Simulation summary

With PET-OMat-S+D3(BJ) (machine-learned potential), we obtain for HfZrN2O [I4mm] (at 6 GPa) an atomic volume of 17 Å3/atom.
With DFT (PBEsol), we obtain for SrBiO3 [R3] a mean high-frequency relative permittivity of 5.095, a directionally averaged long-wavelength refractive index of 2.257 and a Δn (ne − no) of -0.003.